| compound | case | method | remark | result |
|---|---|---|---|---|
| F loss from TiF4* to give TiF3* and F* on the Al-terminated (110) facet of Al3Ti already carrying 17.1 Al adatoms per nm² | 1.4 nm² cell | rev-vdW-DF2 | this method missed its lab check on clean surfaces' barriers; a structure isn't fully relaxed; DFT didn't follow the whole path | activation energy from the adsorbed reactant 0.07 eV; saddle-point energy with respect to the gaseous reactant -0.33 eV |
| reaction Ni(iPr-dad)* → Ni(CH3CH(CH3)NCHCHNC(CH3)CH3)* + H* on Ni/Si-terminated NiSi(010) (axes b < a < c) | iPr-dad: 1,4-diisopropyl-1,4-diazabutadiene | r²SCAN+rVV10//rev-vdW-DF2 | the same calculation in rev-vdW-DF2 missed its lab check; the surface itself rearranges | activation energy from the adsorbed reactant 0.67 eV |
| the reaction Rh(Me-amd)(CO)2* → Rh(Me-amd)(CO)* + CO* on Rh(111) precovered with 7.6 CO per nm² | 1.57 nm² cell, Me-amd: N,N'-dimethylacetamidinate | r²SCAN+rVV10//rev-vdW-DF2 | the same calculation in rev-vdW-DF2 missed its lab check on clean surfaces' barriers; the slab's lower magnetic state isn't used | activation energy from the adsorbed reactant 0.22 eV; transition-state destabilisation relative to the clean surface, both energies referenced to the gas (positive = less stable) 0.65 eV |
| HCOO(ads) → HCO(ads) + O(ads) on the Ir(100) surface | - | RPBE//rev-vdW-DF2 | - | activation energy from the adsorbed reactant 0.95 eV |